Simulation summary

| compound | system | method | remark | mean initial-state O 1s binding-energy shift (relative to the same atoms without the defect) [eV] |
|---|---|---|---|---|
| a-In–Ga–Zn–O with cation ratio In:Ga:Zn = 3:1:1 | 11 non-hydroxyl O atoms (those within 4 Å of the defect) at interstitial H (charge +1; as a hydroxyl; nearest metals Ga at 2.4 Å, Zn at 2.4 Å, Zn at 2.7 Å, In at 3.0 Å and In at 3.2 Å) | r²SCAN | not checked against measurements; a learned potential made the glass; without the cell's charged background, about 0.2 eV higher per unit of positive charge | 0.17 |
| indium gallium oxide (amorphous, 3 In per 1 Ga) | 12 O atoms (those within 4 Å of the defect) at interstitial H (charge -1; as H on metal; nearest metals In at 1.8 Å, In at 1.9 Å, In at 3.0 Å, In at 3.1 Å and In at 3.1 Å) | r²SCAN | not checked against measurements; a learned potential made the glass; usually not the lowest form at this charge; without the cell's charged background, about 0.2 eV higher per unit of positive charge | -0.21 |
| gallium zinc oxide (amorphous, 5 Ga per 1 Zn) | 12 non-hydroxyl O atoms (those within 4 Å of the defect) at interstitial H (charge -1; as a hydroxyl; nearest metals Ga at 2.3 Å, Zn at 2.4 Å, Ga at 2.6 Å, Ga at 3.1 Å and Zn at 3.2 Å) | r²SCAN | not checked against measurements; a learned potential made the glass; metals trap two of the electrons; without the cell's charged background, about 0.2 eV higher per unit of positive charge | -0.02 |
| a-In–Ga–Zn–O with cation ratio In:Ga:Zn = 5:1:6 | 15 O atoms (those within 4 Å of the defect) at an O vacancy with one H 2.0 Å away (charge -1; as H on metal; the missing O was bonded to 1 In, 1 Ga and 1 Zn; the metals nearest to the vacant site are Zn at 1.6 Å, Ga at 1.7 Å, In at 2.3 Å, Zn at 3.4 Å and In at 3.4 Å) | r²SCAN | not checked against measurements; a learned potential made the glass; it may ionize in a larger cell; metals trap two of the electrons, and in HSE06 such forms are almost never as stable as charge +1; without the cell's charged background, about 0.2 eV higher per unit of positive charge | -0.18 |